First-principles data

Calculations on a surface Ru atom (bonded to 6 Al and 4 Ru, and to W of the adsorbate; 0.4 Å below the adsorbate-free surface's top heavy atom) beside intact adsorbed WF6 on clean RuAl(110) (coverage = 1.00/nm2) with RPBE ΔSCF on r2SCAN+rVV10 geometries (remark: its lab check passed, but had no case like this; partly dissociated, with a bond stretched by over 18%; at best metastable, as a reacted form is lower) yield a ΔEB(Ru 3d5/2) relative to the substrate line of 0.46 eV.